barium gold germanide (BaAuGe) (P213) / DFT-r2SCAN / electronic density of states N(E_F) with SO coupling: 0.30 per eV per atom
Hf-Nb-Ga compound HfNb2Ga2 (P4/mbm) / DFT-r2SCAN / electronic density of states N(E_F) with SO coupling: 0.61 per eV per atom
Ni-Pt compound Ni5Pt6 (P1) / DFT-r2SCAN / electronic density of states N(E_F) with SO coupling: 0.87 per eV per atom / E_coh (SOC): 4.96 eV/atom
Sr-Ag-Ga-Sn compound Sr2Ag4Ga3Sn (P-4m2) / DFT-r2SCAN / electronic density of states N(E_F) with SO coupling: 0.41 per eV per atom
La-Pd-Au-Zn compound LaPdAuZn (R3m) / DFT-r2SCAN / electronic density of states N(E_F) with SO coupling: 0.46 per eV per atom
rock-salt AmS / DFT-r2SCAN / electronic density of states N(E_F) with SO coupling: 0.42 per eV per atom
Hf-Pt-In compound HfPtIn (P-62m) / DFT-r2SCAN / electronic density of states N(E_F) with SO coupling: 0.22 per eV per atom
lanthanum gold antimonide (La2AuSb) (Cmcm) / r²SCAN+rVV10 / electronic density of states N(E_F) with SO coupling: 0.64 per eV per atom